Simulation summary

formula & symmetry & system & theory & remark & separation of the neighboring ruthenium atoms pulled apart most under tensile loading to 10% strain [Å] & separation of the neighboring ruthenium atoms pulled apart most under tensile loading to 11.2% strain [Å] & separation of the neighboring ruthenium atoms pulled apart most under tensile loading to 12.5% strain [Å] & separation of the neighboring ruthenium atoms pulled apart most under tensile loading to 15% strain [Å] \\
\hline
ruthenium & P6$_{3}$/mmc & ordered substitutional alloy with Te occupying 1/16 of the Ru sites, electrically neutral P$\bar{6}$m2 cell of Ru$_{15}$Te, tensile test along [0001], fully relaxed apart from the imposed strain & r2SCAN & run without spin, though a magnetic state lies lower at the highest stress & 2.990 & 3.031 & 3.084 & 3.183 \\